Computed values

Crystal & Case & Method & Remark & Result \\
\hline
H interstitial in amorphous Ga₂O₃ & Fermi energy at EC, chemical potential set by ½H₂ & HISS & a learned potential made the glass; not checked against measurements & standard deviation of the formation energy over sites, charge state +1 0.23 eV; standard deviation of the formation energy over sites, charge state -1 0.39 eV; standard deviation of the formation energy over sites in charge state -1 (only hydride configurations counted for charge -1) 0.41 eV \\
chlorine substituting for oxygen in amorphous InGaZnO₄ with a low density of 5.24 g/cm³ & Fermi level at the CB minimum, reservoirs ½Cl₂ and ½O₂ & DD-PBE0 & a learned potential made the glass; not checked against measurements & standard deviation of the formation energy over sites, charge state +1 0.33 eV \\